Calculated properties

Task: estimate the r2SCAN meta-GGA result for NaLi2Rh3S6 (R-3) (-0.8% uniaxial strain along [0001]).
Answer: theoretical Eg (direct) 1.269 eV